cubic ordered Cs₀.₂₅Rb₀.₇₅Cl [Pm-3m, #221]
functional: PW91
remark: doubtful: it includes the strain energy of another functional's geometry
mixing enthalpy with respect to Fm-3m CsCl and Fm-3m RbCl: 8.304 meV/atom